Computed values

According to r2SCAN+rVV10, Ta substituting for Ti in TiPtSe4 (space group P-3m1) (1 in 4) (remark: doubtful: it includes the strain energy of another functional's geometry) has a substitution energy of 1.2 eV.

At the DFT (PBE) level, In on the Cd site (In_Cd) in orthorhombic ordered Cd0.25Hg0.5Zn0.25Te (space group Pmm2) (1 in 4) shows a calculated highest occupied to lowest unoccupied eigenvalue gap of 0.000 eV.